First-principles data

N occupying the oxygen site in underdense a-InGaZnO4 (ρ = 4.75 g cm⁻³), charge -1, as a nitride ion, with N bonded to Ga at 1.86 Å, In at 2.11 Å, In at 2.19 Å, Ga at 2.22 Å by r²SCAN (remark: a learned potential made the glass) -> highest harmonic frequency from a partial Hessian of the defect atoms only 729 cm-1, Bader charge on that N atom -1.54 e
fluorine substituting for oxygen in amorphous indium gallium zinc oxide (In:Ga:Zn = 3:2:1), charge -1, as a fluoride ion, with two electrons trapped near it, with F bonded to In at 2.14 Å, In at 2.23 Å, In at 2.45 Å by r²SCAN (remark: a learned potential made the glass; in a larger cell the conduction band may take its electrons) -> highest harmonic frequency from a partial Hessian of the defect atoms only 343 cm-1, Bader charge on that F atom -0.81 e
amorphous indium zinc oxide (1:1 In:Zn) with one O replaced by Cl, charge +1, as a chloride ion, with Cl bonded to Zn at 2.35 Å, In at 2.54 Å, In at 2.71 Å, Zn at 2.82 Å by r²SCAN (remark: a learned potential made the glass) -> highest harmonic frequency from a partial Hessian of the defect atoms only 275 cm-1, Bader charge on that Cl atom -0.65 e
fluorine interstitial defect in amorphous In-Ga-Zn oxide of metal composition In:Ga:Zn = 2:3:1, fluoride-type F with nearest neighbors Ga and Zn at 1.88 and 1.97 Å, defect in the -1 state by r²SCAN (remark: a learned potential made the glass) -> highest harmonic frequency from a partial Hessian of the defect atoms only 498 cm-1, Bader charge on that F atom -0.79 e
Cl on O's site in amorphous In-Ga oxide (In:Ga = 1:1), charge -1, as a chloride ion, with two electrons trapped near it, with Cl bonded to In at 2.41 Å, In at 2.56 Å, In at 2.85 Å by r²SCAN (remark: a learned potential made the glass; the ion has left its site, so it's more like an interstitial near a neutral vacancy) -> highest harmonic frequency from a partial Hessian of the defect atoms only 314 cm-1, Bader charge on that Cl atom -0.64 e
interstitial O in amorphous In-Ga-Zn oxide (In:Ga:Zn = 1:3:6), charge -2, as an oxide ion, with O bonded to Ga at 1.89 Å, Zn at 1.96 Å, Ga at 1.98 Å, Zn at 2.26 Å by r²SCAN (remark: a learned potential made the glass) -> highest harmonic frequency from a partial Hessian of the defect atoms only 576 cm-1, Bader charge on that O atom -1.32 e
amorphous indium zinc oxide (1:5 In:Zn) with one O replaced by Cl, charge -1, as a chloride ion, with two electrons trapped near it, with Cl bonded to Zn at 2.29 Å, Zn at 2.44 Å, Zn at 2.49 Å, In at 2.84 Å by r²SCAN (remark: a learned potential made the glass; in a larger cell the conduction band may take its electrons) -> highest harmonic frequency from a partial Hessian of the defect atoms only 252 cm-1, Bader charge on that Cl atom -0.67 e
water molecule taken up intact or as two OH groups by an amorphous oxide of indium, gallium and zinc in the atomic ratio 1:1:4, charge 0, as two hydroxyls, with O bonded to Zn at 1.97 Å, Zn at 1.98 Å, Zn at 2.00 Å, and O bonded to Zn at 1.88 Å, Zn at 2.10 Å, Ga at 2.14 Å by r²SCAN (remark: a learned potential made the glass) -> highest harmonic frequency from a partial Hessian of the defect atoms only 2790 cm-1, mean QTAIM charge of those O atoms -1.31 e
amorphous gallium zinc oxide (1:2 Ga:Zn) with one O replaced by F, charge -1, as a fluoride ion, with two electrons trapped near it, with F bonded to Zn at 2.13 Å, Zn at 2.13 Å, Zn at 2.25 Å by r²SCAN (remark: a learned potential made the glass; in a larger cell the conduction band may take its electrons; the ion has left its site, so it's more like an interstitial near a neutral vacancy) -> highest harmonic frequency from a partial Hessian of the defect atoms only 265 cm-1, Bader charge on that F atom -0.81 e
amorphous gallium zinc oxide (2:1 Ga:Zn) with one O replaced by N, charge -1, as a nitride ion, with N bonded to Ga at 1.89 Å, Ga at 1.92 Å, Ga at 2.00 Å, Zn at 2.03 Å by r²SCAN (remark: a learned potential made the glass) -> highest harmonic frequency from a partial Hessian of the defect atoms only 679 cm-1, Bader charge on that N atom -1.61 e
fluorine substituting for oxygen in amorphous indium gallium zinc oxide (In:Ga:Zn = 3:1:1), charge: +1, species: fluoride, F neighbors: In 2.20 Å, In 2.26 Å, In 2.47 Å by r²SCAN (remark: a learned potential made the glass) -> highest harmonic frequency from a partial Hessian of the defect atoms only 355 cm-1, Bader charge on that F atom -0.81 e
oxygen interstitial defect in amorphous In-Ga-Zn oxide of metal composition In:Ga:Zn = 2:1:3, charge -2, as an oxide ion, with O bonded to Zn at 1.85 Å, Ga at 2.03 Å, In at 2.19 Å by r²SCAN (remark: a learned potential made the glass) -> highest harmonic frequency from a partial Hessian of the defect atoms only 557 cm-1, Bader charge on that O atom -1.26 e
chlorine interstitial (Cl_i) in amorphous Ga2O3, charge -1, as a chloride ion, with Cl bonded to Ga at 2.38 Å, Ga at 2.54 Å by r²SCAN (remark: a learned potential made the glass) -> highest harmonic frequency from a partial Hessian of the defect atoms only 268 cm-1, Bader charge on that Cl atom -0.66 e
fluorine substituting for oxygen in amorphous indium gallium zinc oxide (In:Ga:Zn = 1:4:1), charge -1, as a fluoride ion, with two electrons trapped near it, with F bonded to In at 2.12 Å, Zn at 2.27 Å by r²SCAN (remark: a learned potential made the glass) -> highest harmonic frequency from a partial Hessian of the defect atoms only 354 cm-1, Bader charge on that F atom -0.81 e
fluorine substituting for oxygen in amorphous indium gallium zinc oxide (In:Ga:Zn = 1:2:1), charge: +1, species: fluoride, F neighbors: In 2.12 Å, In 2.20 Å, In 2.47 Å by r²SCAN (remark: a learned potential made the glass) -> highest harmonic frequency from a partial Hessian of the defect atoms only 442 cm-1, Bader charge on that F atom -0.79 e
Cl on O's site in amorphous In-Ga-Zn oxide (In:Ga:Zn = 2:2:1), charge -1, as a chloride ion, with two electrons trapped near it, with Cl bonded to In at 2.48 Å, In at 2.49 Å, In at 2.70 Å by r²SCAN (remark: a learned potential made the glass) -> highest harmonic frequency from a partial Hessian of the defect atoms only 296 cm-1, Bader charge on that Cl atom -0.65 e
fluorine interstitial defect in amorphous In-Ga-Zn oxide of metal composition In:Ga:Zn = 1:1:2, Q = -1, fluoride ion, CN = 3, r(Zn–F) = 2.19 Å, r(In–F) = 2.24/2.24 Å by r²SCAN (remark: a learned potential made the glass) -> highest harmonic frequency from a partial Hessian of the defect atoms only 326 cm-1, Bader charge on that F atom -0.80 e
amorphous gallium zinc oxide (1:5 Ga:Zn) with one O replaced by F, charge -1, as a fluoride ion, with two electrons trapped near it, with F bonded to Zn at 2.02 Å, Zn at 2.18 Å, Zn at 2.21 Å by r²SCAN (remark: a learned potential made the glass; in a larger cell the conduction band may take its electrons; the ion has left its site, so it's more like an interstitial near a neutral vacancy) -> highest harmonic frequency from a partial Hessian of the defect atoms only 349 cm-1, Bader charge on that F atom -0.81 e
fluorine substituting for oxygen in amorphous indium gallium zinc oxide (In:Ga:Zn = 2:1:1), charge +1, as a fluoride ion, with F bonded to Ga at 1.95 Å, Ga at 2.06 Å, Zn at 2.18 Å by r²SCAN (remark: a learned potential made the glass) -> highest harmonic frequency from a partial Hessian of the defect atoms only 391 cm-1, Bader charge on that F atom -0.79 e
fluorine substituting for oxygen in amorphous indium gallium zinc oxide (In:Ga:Zn = 4:1:1), charge -1, as a fluoride ion, with two electrons trapped near it, with F bonded to In at 2.21 Å, In at 2.23 Å, In at 2.42 Å by r²SCAN (remark: a learned potential made the glass; in a larger cell the conduction band may take its electrons) -> highest harmonic frequency from a partial Hessian of the defect atoms only 363 cm-1, Bader charge on that F atom -0.81 e
F on O's site in amorphous In-Ga oxide (In:Ga = 2:1), charge -1, as a fluoride ion, with two electrons trapped near it, with F bonded to In at 2.23 Å, In at 2.32 Å, In at 2.33 Å by r²SCAN (remark: a learned potential made the glass; in a larger cell the conduction band may take its electrons) -> highest harmonic frequency from a partial Hessian of the defect atoms only 340 cm-1, Bader charge on that F atom -0.81 e
one added water molecule (whole or as two hydroxyls) in amorphous In-Ga oxide (In:Ga = 3:1), charge 0, as two hydroxyls, with O bonded to Ga at 1.85 Å, In at 2.14 Å, and O bonded to In at 2.13 Å, In at 2.63 Å by r²SCAN (remark: a learned potential made the glass) -> highest harmonic frequency from a partial Hessian of the defect atoms only 3458 cm-1, mean QTAIM charge of those O atoms -1.30 e
nitrogen substituting for oxygen in amorphous indium gallium zinc oxide (In:Ga:Zn = 1:3:2), charge -1, as a nitride ion, with N bonded to Ga at 1.91 Å, Zn at 1.91 Å, Ga at 1.94 Å, In at 2.21 Å by r²SCAN (remark: a learned potential made the glass) -> highest harmonic frequency from a partial Hessian of the defect atoms only 690 cm-1, Bader charge on that N atom -1.59 e
amorphous indium gallium oxide (1:2 In:Ga) with one O replaced by F, charge -1, as a fluoride ion, with two electrons trapped near it, with F bonded to Ga at 1.80 Å by r²SCAN (remark: a learned potential made the glass; in a larger cell the conduction band may take its electrons) -> highest harmonic frequency from a partial Hessian of the defect atoms only 522 cm-1, Bader charge on that F atom -0.79 e